{"compound": "ordered Hf0.75Ti0.25Pd3", "space_group": "No. 164", "method": "r²SCAN", "density of states within about 0.4 eV of the Fermi level [states/eV per atom]": 0.224}
{"compound": "Y3PbC", "space_group": "Pm-3m", "system": "+1.6% biaxial strain in the (110) plane", "method": "r²SCAN", "volume [Å³/atom]": 24.2}